hybrid DFT (HSE06) gives an AlYSi(1 1 0) slab (space group I41md, no. 109) (5.7 Å thick layer) a work function Φ of 3.83 eV.
DFT (PBEsol) predicts that a neutral Ga-on-La antisite defect (6-fold site) in SnGa2La5 (space group I4/mcm, no. 140) (32 atoms per supercell) has an average DOS within approximately ±0.4 eV of the Fermi level of 1.006 states/eV per atom.